First-principles data

## Ir_2 on fully CH3-terminated Si(111) (one CH3 on each top Si atom), best structure from the search, no reaction with the substrate
rev-vdW-DF2 results
remark: the same calculation in r2SCAN+rVV10 missed its lab check; may include a change of the surface itself; an atom lies within the surface; includes the cost of raising sunken adatoms to the surface; rests on an intact structure that is metastable against reacting with the surface
binding energy per atom relative to isolated adatoms (positive = bound): -1.12 eV
reaction energy for cluster(N) → cluster(N−1) + isolated adatom, all adsorbed: -2.23 eV